{"compound": "amorphous In-Ga-O with In:Ga = 2:1", "system": "O atom (bonded to 3 In and 1 Ga at 1.92 to 2.42 Å), defect-free, quenched sample 7", "method": "LAK on r2SCAN geometries", "remark": "such values missed their lab check; a learned potential made the glass; the sign means little, as η is near 1", "C_Q (e²qQ/h) of ¹⁷O [MHz]": 1.95}
{"compound": "amorphous In-Zn-O with In:Zn = 5:1", "system": "O atom (bonded to 2 In and 2 Zn; 3.74 Å from the defect) at interstitial H (charge +1; as a hydroxyl; nearest metals Zn at 2.4 Å, In at 2.6 Å, In at 2.7 Å, In at 2.8 Å and Zn at 2.8 Å)", "method": "HSE06 on r2SCAN geometries", "remark": "such values missed their lab check; a learned potential made the glass", "C_Q (e²qQ/h) of ¹⁷O [MHz]": -3.39}
{"compound": "amorphous In-Zn-O with In:Zn = 1:2", "system": "O atom (bonded to 2 In and 2 Zn; 2.59 Å from the defect) at an O vacancy holding one H (charge +1; as H on metal; the missing O was bonded to 2 In and 2 Zn; nearest metals Zn at 1.9 Å, In at 2.1 Å, In at 2.2 Å, Zn at 2.7 Å and Zn at 3.4 Å)", "method": "DFT (r2SCAN)", "remark": "such values missed their lab check; a learned potential made the glass; includes a lasting rearrangement of the glass", "C_Q (e²qQ/h) of ¹⁷O [MHz]": -2.00, "EFG asymmetry parameter η": 0.27}
{"compound": "amorphous In-Ga-O with In:Ga = 1:2", "system": "O atom (bonded to 2 In and 1 Ga at 1.81 to 2.22 Å), defect-free, quenched sample 6", "method": "LAK on r2SCAN geometries", "remark": "such values missed their lab check; a learned potential made the glass", "C_Q (e²qQ/h) of ¹⁷O [MHz]": 5.22}
{"compound": "amorphous In-Ga-Zn-O (In:Ga:Zn = 2:3:1)", "system": "O atom (bonded to 2 Ga and 1 Zn; 3.26 Å from the defect) at an O vacancy holding two H (charge +2; as one H on metal and a hydroxyl; the missing O was bonded to 2 In and 1 Ga; nearest metals Ga at 1.8 Å, In at 2.1 Å, In at 2.5 Å, Ga at 2.9 Å and Zn at 3.1 Å)", "method": "HSE06 on r2SCAN geometries", "remark": "such values missed their lab check; a learned potential made the glass", "C_Q (e²qQ/h) of ¹⁷O [MHz]": 5.88}
{"compound": "amorphous Ga-Zn-O with Ga:Zn = 1:5", "system": "O atom (bonded to 1 Ga and 3 Zn; 3.61 Å from the defect) at an O vacancy (charge 0; the missing O was bonded to 1 Ga and 3 Zn; nearest metals Ga at 1.4 Å, Zn at 1.7 Å, Zn at 2.0 Å, Zn at 2.3 Å and Zn at 3.4 Å)", "method": "LAK on r2SCAN geometries", "remark": "such values missed their lab check; a learned potential made the glass", "C_Q (e²qQ/h) of ¹⁷O [MHz]": 1.52}
{"compound": "amorphous In-Ga-Zn oxide (In:Ga:Zn = 2:1:3)", "system": "O atom (bonded to 3 In and 1 Zn at 2.00 to 2.28 Å), defect-free, quenched sample 7", "method": "r2SCAN with semicore states", "remark": "such values missed their lab check; a learned potential made the glass", "C_Q (e²qQ/h) of ¹⁷O [MHz]": -1.84}
{"compound": "amorphous In-Ga oxide (In:Ga = 1:1)", "system": "O atom (bonded to 2 In and 1 Ga at 1.83 to 2.36 Å), defect-free, quenched sample 8", "method": "LAK on r2SCAN geometries", "remark": "such values missed their lab check; a learned potential made the glass", "C_Q (e²qQ/h) of ¹⁷O [MHz]": 5.16}
{"compound": "amorphous In-Ga-Zn-O (In:Ga:Zn = 3:1:1)", "system": "O atom (bonded to 2 In and 1 Zn; to 3 In and 1 Zn without the defect; 1.72 Å from the defect) at an O vacancy (charge +2; the missing O was bonded to 2 In, 1 Ga and 1 Zn; nearest metals Zn at 2.3 Å, In at 2.5 Å, In at 2.7 Å, Ga at 2.9 Å and In at 3.1 Å)", "method": "HSE06 on r2SCAN geometries", "remark": "such values missed their lab check; a learned potential made the glass; the sign means little, as η is near 1", "C_Q (e²qQ/h) of ¹⁷O [MHz]": 3.02}
{"compound": "Ga2O3 with an amorphous structure", "system": "O atom (bonded to 3 Ga; 3.63 Å from the defect) (the higher in coupling of 2 such) at an O vacancy (charge +2; the missing O was bonded to 3 Ga; nearest metals Ga at 1.7 Å, Ga at 2.1 Å, Ga at 2.8 Å, Ga at 3.1 Å and Ga at 3.6 Å)", "method": "DFT (r2SCAN)", "remark": "such values missed their lab check; a learned potential made the glass; includes a lasting rearrangement of the glass", "C_Q (e²qQ/h) of ¹⁷O [MHz]": 6.39, "EFG asymmetry parameter η": 0.21}
{"compound": "amorphous Ga-Zn-O with Ga:Zn = 2:1", "system": "O atom (bonded to 2 Ga and 1 Zn at 1.85 to 1.93 Å), defect-free, quenched sample 8", "method": "r2SCAN with semicore states", "remark": "such values missed their lab check; a learned potential made the glass", "C_Q (e²qQ/h) of ¹⁷O [MHz]": 5.38}
{"compound": "InGaZnO4 with an amorphous structure", "system": "O atom (bonded to 2 In and 1 Ga; 3.54 Å from the defect) at an O vacancy holding one H (charge -1; as H on metal; the missing O was bonded to 2 Ga and 1 Zn; nearest metals Ga at 1.4 Å, Zn at 1.9 Å, Ga at 2.3 Å, Ga at 3.0 Å and Zn at 3.4 Å)", "method": "LAK on r2SCAN geometries", "remark": "such values missed their lab check; a learned potential made the glass; it may ionize in a larger cell; metals trap two of the electrons, and in HSE06 such forms are almost never as stable as charge +1", "C_Q (e²qQ/h) of ¹⁷O [MHz]": 4.22}
{"compound": "amorphous Ga-Zn-O with Ga:Zn = 5:1", "system": "O atom (bonded to 3 Ga; 2.83 Å from the defect) at an O vacancy holding two H (charge +2; as one H on metal and a hydroxyl; the missing O was bonded to 3 Ga; nearest metals Ga at 1.8 Å, Ga at 1.8 Å, Ga at 2.5 Å, Ga at 3.3 Å and Ga at 3.4 Å)", "method": "DFT (r2SCAN)", "remark": "such values missed their lab check; a learned potential made the glass", "C_Q (e²qQ/h) of ¹⁷O [MHz]": 6.34, "EFG asymmetry parameter η": 0.14}
{"compound": "amorphous In-Ga-Zn-O (In:Ga:Zn = 3:2:1)", "system": "O atom (bonded to 1 In and 2 Ga; 3.18 Å from the defect) at an O vacancy (charge 0; the missing O was bonded to 4 In; nearest metals In at 1.7 Å, In at 2.1 Å, In at 2.1 Å, In at 2.3 Å and Ga at 3.3 Å)", "method": "HSE06 on r2SCAN geometries", "remark": "such values missed their lab check; a learned potential made the glass", "C_Q (e²qQ/h) of ¹⁷O [MHz]": 4.49}
{"compound": "amorphous In-Ga-Zn-O (In:Ga:Zn = 1:3:6)", "system": "O atom (bonded to 1 In and 3 Zn; 2.82 Å from the defect) at an O vacancy holding two H (charge 0; as two H on metals; the missing O was bonded to 1 Ga and 3 Zn; nearest metals Ga at 1.6 Å, Zn at 2.1 Å, Zn at 2.2 Å, Zn at 2.7 Å and Zn at 3.4 Å)", "method": "LAK on r2SCAN geometries", "remark": "such values missed their lab check; a learned potential made the glass", "C_Q (e²qQ/h) of ¹⁷O [MHz]": 1.53}
{"compound": "amorphous In-Zn-O with In:Zn = 2:1", "system": "O atom (bonded to 3 In and 1 Zn; 3.36 Å from the defect) at interstitial H (charge +1; as a hydroxyl; nearest metals Zn at 2.5 Å, In at 2.6 Å, In at 2.6 Å, Zn at 2.7 Å and In at 2.8 Å)", "method": "HSE06 on r2SCAN geometries", "remark": "such values missed their lab check; a learned potential made the glass", "C_Q (e²qQ/h) of ¹⁷O [MHz]": -1.81}
{"compound": "amorphous In-Zn oxide (In:Zn = 1:1)", "system": "O atom (bonded to 1 In and 3 Zn; 1.68 Å from the defect) at interstitial H (charge +1; as a hydroxyl; nearest metals Zn at 2.3 Å, Zn at 2.3 Å, Zn at 2.6 Å, In at 2.6 Å and In at 2.8 Å)", "method": "DFT (r2SCAN)", "remark": "such values missed their lab check; a learned potential made the glass", "C_Q (e²qQ/h) of ¹⁷O [MHz]": 1.76, "EFG asymmetry parameter η": 0.49}
{"compound": "amorphous In-Ga-O with In:Ga = 1:5", "system": "O atom (bonded to 1 In and 2 Ga; 3.79 Å from the defect) at interstitial H (charge -1; as H on metal; nearest metals Ga at 1.7 Å, In at 1.8 Å, Ga at 2.3 Å, In at 2.8 Å and Ga at 3.6 Å)", "method": "LAK on r2SCAN geometries", "remark": "such values missed their lab check; a learned potential made the glass; usually not the lowest form at this charge", "C_Q (e²qQ/h) of ¹⁷O [MHz]": 5.65}
{"compound": "amorphous In-Ga-Zn-O (In:Ga:Zn = 1:4:1)", "system": "O atom (bonded to 3 Ga; 2.62 Å from the defect) at interstitial H (charge +1; as a hydroxyl; nearest metals Ga at 2.4 Å, Ga at 2.4 Å, Ga at 2.7 Å, In at 3.1 Å and Ga at 3.1 Å)", "method": "HSE06 on r2SCAN geometries", "remark": "such values missed their lab check; a learned potential made the glass", "C_Q (e²qQ/h) of ¹⁷O [MHz]": 4.71}
{"compound": "amorphous Ga-Zn-O with Ga:Zn = 1:2", "system": "O atom (bonded to 1 Ga and 3 Zn; 2.81 Å from the defect) at an O vacancy holding one H (charge +1; as H on metal; the missing O was bonded to 4 Zn; nearest metals Zn at 1.7 Å, Zn at 2.0 Å, Zn at 2.2 Å, Zn at 2.7 Å and Zn at 3.2 Å)", "method": "HSE06 on r2SCAN geometries", "remark": "such values missed their lab check; a learned potential made the glass", "C_Q (e²qQ/h) of ¹⁷O [MHz]": -3.43}
{"compound": "amorphous In-Ga-Zn oxide (In:Ga:Zn = 10:1:1)", "system": "O atom (bonded to 4 In; 3.41 Å from the defect) at an O vacancy (charge +2; the missing O was bonded to 4 In; nearest metals In at 2.1 Å, In at 2.2 Å, In at 2.5 Å, In at 2.7 Å and In at 3.0 Å)", "method": "LAK on r2SCAN geometries", "remark": "such values missed their lab check; a learned potential made the glass; includes a lasting rearrangement of the glass", "C_Q (e²qQ/h) of ¹⁷O [MHz]": 2.47}
{"compound": "amorphous In-Zn oxide (In:Zn = 1:3)", "system": "O atom (bonded to 2 In and 2 Zn; to 3 In and 2 Zn without the defect; 3.26 Å from the defect) at an O vacancy (charge +2; the missing O was bonded to 1 In and 3 Zn; nearest metals Zn at 2.3 Å, In at 2.3 Å, Zn at 2.6 Å, Zn at 2.7 Å and Zn at 2.7 Å)", "method": "DFT (r2SCAN)", "remark": "such values missed their lab check; a learned potential made the glass", "C_Q (e²qQ/h) of ¹⁷O [MHz]": 0.93, "EFG asymmetry parameter η": 0.57}
{"compound": "amorphous In-Ga-Zn-O (In:Ga:Zn = 2:1:2)", "system": "O atom (bonded to 1 In, 1 Ga and 1 Zn; 2.76 Å from the defect) at an O vacancy (charge +2; the missing O was bonded to 1 In, 1 Ga and 1 Zn; nearest metals Ga at 1.9 Å, Zn at 2.0 Å, In at 2.6 Å, Ga at 3.3 Å and Ga at 3.3 Å)", "method": "HSE06 on r2SCAN geometries", "remark": "such values missed their lab check; a learned potential made the glass; includes a lasting rearrangement of the glass", "C_Q (e²qQ/h) of ¹⁷O [MHz]": 5.27}
{"compound": "amorphous In-Ga-Zn-O (In:Ga:Zn = 5:1:6)", "system": "O atom (neighbours Ga at 1.86 Å (which has 4 O), Ga at 1.92 Å (3 O), In at 2.11 Å (6 O); 3.03 Å from the defect) at an O vacancy with one H 2.7 Å away (charge -1; as H on metal; the missing O was bonded to 1 In, 1 Ga and 1 Zn; the metals nearest to the vacant site are Ga at 1.6 Å, Zn at 1.7 Å, In at 2.3 Å, Zn at 3.2 Å and Zn at 3.7 Å)", "method": "HSE06 on r2SCAN geometries", "remark": "such values missed their lab check; a learned potential made the glass; it may ionize in a larger cell; metals trap two of the electrons, and in HSE06 such forms are almost never as stable as charge +1", "C_Q (e²qQ/h) of ¹⁷O [MHz]": 5.27, "EFG asymmetry parameter η": 0.41}